| crystal | case | method | remark | result |
|---|---|---|---|---|
| W (110), bare | reaction MoCl5 → MoCl4* + Cl*, supercell area of 1.13 nm² | RPBE//r²SCAN+rVV10 | not checked against measurements | energy of the adsorbed products relative to the separated reactants -4.21 eV |
| elementary step SiF2CH3* + * → CH3* + SiF2* on Ru(0001) | - | r²SCAN+rVV10//rev-vdW-DF2 | not checked against measurements | reaction energy E_rxn, non-interacting separate adsorbates -0.35 eV |
| splitting of surface-bound AlH(N(CH3)3) into surface-bound AlH and N(CH3)3 fragments on the (111) face of rhodium | - | rev-vdW-DF2 | this method puts whole depositions too far uphill | reaction energy E_rxn, non-interacting separate adsorbates 0.39 eV |
| amorphous Al2O3 with 7.2 OH per 100 Å² of surface | reaction [C2H5S2]* + MoO2Cl2 → Cl* + [C2H5S2]MoO2Cl at a full inhibitor layer of 1,2-ethanedithiol (bound by ethanedithiol + OH* → C2H5S2* + H2O; 2.7 per nm²), supercell area of 1.11 nm² | r²SCAN+rVV10 | not checked against measurements; one patch of a glass that a learned potential made; the separated products may be too high; the slab has a lower form | reaction energy including product desorption, relative to the separated reactants -0.19 eV |
| the reaction CH2C(N)CHO* → CH2C(N)CO* + H* on Cu(111) | - | rev-vdW-DF2 | not checked against measurements | reaction energy E_rxn, non-interacting separate adsorbates 0.89 eV |
| decomposition CH2NC* → CHNC* + H* over Ni-terminated δ-Ni2Si(100), indexed with b < a < c | - | r²SCAN+rVV10//rev-vdW-DF2 | not checked against measurements | reaction energy E_rxn, non-interacting separate adsorbates 0.54 eV |
| H-covered Si(001)-2×1, with its top layer of Ge | reaction H* + H* → H2(g) (recombinative desorption) at the two atoms of one dimer (Ge-H and Ge-H), 2.36 nm² cell | ωB97M-V//r²SCAN+rVV10 | not checked against measurements | overall reaction energy, products separated 1.68 eV; ΔE(ads. products), pre-desorption reaction energy 1.57 eV; desorption energy E_des (gaseous product) 0.11 eV |
| amorphous HfO2 with 6.7 OH per 100 Å² of surface | reaction ZrCl4 → ZrCl3* + Cl*, supercell area of 1.19 nm² | ωB97M-V//r²SCAN+rVV10 | not checked against measurements; one patch of a glass that a learned potential made | energy of the adsorbed products relative to the separated reactants -2.41 eV |
| model native oxide of W: a-WO3, 4.1 OH nm⁻² | reaction [C4H12NSi]H* + MoO2Cl2 → [C4H12NSi]MoO2Cl* + HCl at a full inhibitor layer of bis(dimethylamino)dimethylsilane (bound by SiMe2(NMe2)2 + 2 H* → SiC4H13N* + C2H7N; 2.0 per nm²), supercell area of 1.46 nm² | HSE06-D3(BJ)//r²SCAN+rVV10 | not checked against measurements; a product has no bond to the surface, and might desorb; one patch of a glass that a learned potential made; other bonds change too; the reference layer relaxed to a lower form | energy of the adsorbed products relative to the separated reactants -0.57 eV; reaction energy including product desorption, relative to the separated reactants -0.18 eV |
| surface step MoHCl4* + H* → MoCl4* + H2* on the (110) face of molybdenum | - | r²SCAN+rVV10//rev-vdW-DF2 | this method puts whole depositions too far uphill | reaction energy E_rxn, non-interacting separate adsorbates -0.03 eV |
| Si(100)-(2×1), with one F on each dimer atom | etch step (*Ge)2SiF2 → the surface without it + SiF2(g) (SiF2 leaving; once the site has reacted with 1 F2; Ge in place of two of the site's Si neighbours), 1.18 nm² cell | rev-vdW-DF2//r²SCAN+rVV10 | not checked against measurements | reaction energy with the adsorbed products as the final state 1.76 eV |
| reaction TiCpCl2* → TiCl2* + (Cp)* on Al-terminated γ-TiAl(110) | - | RPBE//rev-vdW-DF2 | this method puts whole depositions too far uphill; may include the slab's own magnetism | reaction energy E_rxn, non-interacting separate adsorbates 0.69 eV |
| hydroxylated rutile SnO2(110) with 4.7 on-top OH and 4.7 bridging OH per square nanometre | reaction O-H* + O-Sn(NMe2)3* → (O)2Sn(NMe2)2* + HNMe2 (later ligand exchange; following O-H* + Sn(NMe2)4 → O-Sn(NMe2)3* + HNMe2; the grafted Sn is bonded to one O and one OH of the surface), surface supercell of 1.29 nm² | rev-vdW-DF2//r²SCAN+rVV10 | not checked against measurements; sensitive to the slab's thickness | reaction energy to infinitely separated products (best site among those sampled) 0.34 eV |
| amorphous Si3N4 surface with 4.3 NH2 nm⁻² and 4.3 NH nm⁻² | reaction [C3H4F3S]* + MoCl5 → Cl* + [C3H4F3S]MoCl4 at a full inhibitor layer of CF3C2H4SH (bound by CF3C2H4SH + NH2* → C3H4SF3* + NH3; 3.4 per nm²), supercell area of 1.16 nm² | HSE06-D3(BJ)//r²SCAN+rVV10 | not checked against measurements; its edge-sharing tetrahedra may be unusually reactive; one patch of a glass that a learned potential made; the slab has a lower form | energy of the adsorbed products relative to the separated reactants -1.09 eV |
| TiSi2O6 with an amorphous structure | reaction Ti-O + H2O → Ti-OH + H-O of one molecule with one Ti-O bond, one bond selected for low ETS, r = 1.75 Å, CN(attacked Ti) = 4 O, CN(leaving O) = 2 Ti, θ(Ti–O–Ti) = 99° | r²SCAN on r²SCAN+rVV10 geometries | the same calculation in r2SCAN+rVV10 missed its lab check on reaction energies; a learned potential made the glass; other bonds change too; the search is unsure in glasses with a metal; the attacked bond doesn't fully break; counted from a lower form of the glass | E(product) − E(empty glass) − E(free molecule) -1.03 eV |
| the reaction Ir(acac)* → Ir* + acac* on Si-terminated IrSi(011) (axes b < a < c) | acac: acetylacetonate | RPBE//rev-vdW-DF2 | this method puts whole depositions too far uphill | reaction energy E_rxn, non-interacting separate adsorbates 0.48 eV |
| surface reaction CuI(ads) → Cu(ads) + I(ads) on Al-terminated θ-CuAl2(001) | - | r²SCAN+rVV10//rev-vdW-DF2 | this method puts whole depositions too far uphill; the surface itself rearranges | reaction energy E_rxn, non-interacting separate adsorbates 0.01 eV |
| uncovered MgO (100) crystal face | etch step *Mg + *OH + HCl(g) → *Mg-Cl + H2O(g) (HCl turning OH into H2O; once the site has reacted with 1 HCl), in-plane cell area of 1.41 nm² | HSE06-D3(BJ)//r²SCAN+rVV10 | not checked against measurements; the product is barely a minimum | reaction energy before product desorption (relative to isolated reactants) 0.25 eV; desorption energy E_des of the volatile product 0.17 eV |
| adsorbate-free amorphous InGaZnO4 | etch step (*Cl)(*O)2ZnCl → the surface without it + ZnCl2(g) (ZnCl2 leaving; once the site has reacted with 2 HCl), cell area 1.16 nm² | RPBE//r²SCAN+rVV10 | not checked against measurements; one patch of a glass that a learned potential made; other bonds change too | ΔE_rxn including desorption of the products 0.36 eV |
| Al(C2H5)3F(ads) → Al(C2H5)2F(ads) + C2H5(ads) on Al3Ta(110) with Al termination | - | RPBE//rev-vdW-DF2 | this method puts whole depositions too far uphill | reaction energy E_rxn, non-interacting separate adsorbates -0.26 eV |
| reaction between the adsorbates Ti(N(CH3)2)2Cl2 and Al(CH3)2 that leaves Ti(N(CH3)2)2Cl and Al(CH3)2Cl bound to the aluminum-terminated (110) face of Al3Ti | - | RPBE//rev-vdW-DF2 | this method puts whole depositions too far uphill; an adsorbate has partly split | reaction energy E_rxn, non-interacting separate adsorbates 0.01 eV |
| SiO2 with an amorphous structure | reaction Si-O + CH3OH → Si-OCH3 + H-O of one molecule with one Si-O bond, one bond chosen as representative, 1.63 Å long, coordination 4 O at the attacked Si and 2 Si at the leaving O, angle at that O 126° | r²SCAN+rVV10 | this method missed its lab check on reaction energies; a learned potential made the glass | E(product) − E(empty glass) − E(free molecule) 0.69 eV |
| elementary reaction Ru(CH3CH(CH2)CH3)Cl(CO)3* → RuCl(CO)3* + CH3CH(CH2)CH3* on the Al termination of RuAl(100) | - | r²SCAN+rVV10//rev-vdW-DF2 | this method puts whole depositions too far uphill | reaction energy E_rxn, non-interacting separate adsorbates -0.74 eV |
| surface step IrF6* + H* → IrF5* + HF* on the (111) face of iridium | - | RPBE//rev-vdW-DF2 | this method puts whole depositions too far uphill | reaction energy E_rxn, non-interacting separate adsorbates -0.44 eV |
| bond-breaking step that turns adsorbed CH2N into adsorbed HCN plus hydrogen adatom on Ni/Si-terminated NiSi(111) | - | r²SCAN+rVV10//rev-vdW-DF2 | not checked against measurements | reaction energy E_rxn, non-interacting separate adsorbates -0.13 eV |
| dissociation of adsorbed Rh(CH2CHCH2) into adsorbed Rh and adsorbed CH2CHCH2 on the mixed Al/Rh-terminated RhAl(110) surface | - | r²SCAN+rVV10//rev-vdW-DF2 | this method puts whole depositions too far uphill | reaction energy E_rxn, non-interacting separate adsorbates 0.32 eV |
| the reaction SiCl2OC(CH3)(CHC(CH3)(O))* → acac* + SiCl2* on Si-terminated MnP-type RhSi(011) (axes b < a < c) | acac: acetylacetonate | RPBE//rev-vdW-DF2 | not checked against measurements | reaction energy E_rxn, non-interacting separate adsorbates 0.32 eV |
| elementary step *BN → *B + *N on the Si-terminated tetragonal MoSi2(112) surface | - | rev-vdW-DF2 | not checked against measurements; the surface itself rearranges; an adsorbed atom has sunk below the surface | reaction energy E_rxn, non-interacting separate adsorbates -0.16 eV |
| Al(CH3)2* → Al(CH3)* + CH3* on Al/Sc-terminated Al3Sc(111) | - | optB88-vdW//rev-vdW-DF2 | this method puts whole depositions too far uphill | reaction energy E_rxn, non-interacting separate adsorbates 0.08 eV |
| bond-breaking step that turns adsorbed CH3O into adsorbed HCHO plus hydrogen adatom on Co/Si-terminated CoSi2(110) | - | optB88-vdW//rev-vdW-DF2 | not checked against measurements | reaction energy E_rxn, non-interacting separate adsorbates 0.28 eV |
| reaction chd* → cyclo[CH2CHCHCHCHCH]* + H* on Ru/Si-terminated CsCl-type RuSi(110) | chd: 1,3-cyclohexadiene | optB88-vdW//rev-vdW-DF2 | not checked against measurements | reaction energy E_rxn, non-interacting separate adsorbates 0.19 eV |
| formation of Ta(HCl)NCl3* from Ta(NH)Cl4* on the N-terminated (10-11) facet of ε-phase TaN | - | r²SCAN+rVV10//rev-vdW-DF2 | this method puts whole depositions too far uphill; a bond is so stretched that an adsorbate may be little more than its pieces | reaction energy E_rxn, non-interacting separate adsorbates 1.19 eV |